Simulation summary

| Crystal | Space group | System | Theory | Remark | Result |
|---|---|---|---|---|---|
| thorium dodecaboride | Fm-3m | - | DFT (LDA) | - | density of states within about 0.4 eV of the Fermi energy 0.129 states/eV per atom |
| ZrWC | Fmmm | - | DFT-PBEsol | - | density of states within about 0.4 eV of the Fermi energy 0.518 states/eV per atom; energy relative to the Ima2 ordering -17.97 meV per atom |
| Ta2Nb4C3N3 | P3m1 | - | DFT-PBE | - | density of states within about 0.4 eV of the Fermi energy 0.392 states/eV per atom |
| HfTaMoC3 | P-3m1 | -0.75% uniaxial strain along [11-20] | WC | - | density of states within about 0.4 eV of the Fermi energy 0.352 states/eV per atom |
| SbB7N8 | Cmm2 | - | DFT (LDA) | - | density of states within about 0.4 eV of the Fermi energy 0.184 states/eV per atom |
| PtCu5Sn6 | C2/m | +2% biaxial strain in the (001) plane | DFT-PBE | - | density of states within about 0.4 eV of the Fermi energy 0.340 states/eV per atom |
| D88 pentatitanium trisilicide | - | - | DFT-PBEsol | doubtful: the average over energy may be far from the value at the Fermi level itself, and can even change the other way | density of states within about 0.4 eV of the Fermi energy 0.692 states/eV per atom |
| InB7P8 | Pmm2 | at 3 GPa | DFT (LDA) | - | density of states within about 0.4 eV of the Fermi energy 0.086 states/eV per atom |